Simulation summary

rhodium monosilicide in Pnma, #62, silver interstitial migration, axes b < a < c by r2SCAN meta-GGA => Bader charge of Ag (at the transition state) -0.81 e, magnetic moment of Ag (at the transition state) 0 μB, relaxation volume (at the transition state) 22.7 Å³, shortest Ag-Si distance (at the transition state) 2.24 Å, shortest Ag-Rh distance (at the transition state) 2.56 Å
an extra Ag atom in amorphous HfSiO4, charge +1, mean over cells by r2SCAN meta-GGA (remark: a learned potential made the glass) => Bader charge of Ag (at the start of migration) 0.73 e, net spin moment (at the start of migration) 0.0 μB, distance from Ag to its nearest atom (at the start of migration) 2.37 Å, strain energy of the glass (at the start of migration) 0.35 eV
Ag atom inserted into amorphous Zn₂SiO₄, charge +1, mean over cells by r2SCAN meta-GGA (remark: a learned potential made the glass) => Bader charge of Ag (at the start of migration) 0.68 e, net spin moment (at the start of migration) 0.0 μB, distance from Ag to its nearest atom (at the start of migration) 2.17 Å, strain energy of the glass (at the start of migration) 0.56 eV
Nb in Im-3m, Ag migration by the interstitial mechanism by r2SCAN meta-GGA => Bader charge of Ag (in the lowest state) -1.20 e, magnetic moment of Ag (in the lowest state) 0 μB, relaxation volume (in the lowest state) 26.5 Å³, shortest Ag-Nb distance (in the lowest state) 2.42 Å
molybdenum monophosphide in P-6m2, #187, silver interstitial migration by r2SCAN meta-GGA => Bader charge of Ag (in the lowest state) -0.53 e, magnetic moment of Ag (in the lowest state) 0 μB, relaxation volume (in the lowest state) 22.4 Å³, shortest Ag-P distance (in the lowest state) 2.18 Å, shortest Ag-Mo distance (in the lowest state) 2.60 Å
Ag atom inserted into amorphous GeSe₂, charge +1, mean over cells' lowest sites by r2SCAN meta-GGA (remark: a learned potential made the glass; the guest binds to a flaw of the glass in some cells) => Bader charge of Ag 0.34 e, net spin moment 0.0 μB
titanium monosilicide in Pnma, #62, Ag_Ti defect by r2SCAN meta-GGA => Bader charge of Ag -0.16 e, magnetic moment of Ag 0 μB, relaxation volume 4.7 Å³, shortest Ag-Si distance 2.53 Å, shortest Ag-Ti distance 3.11 Å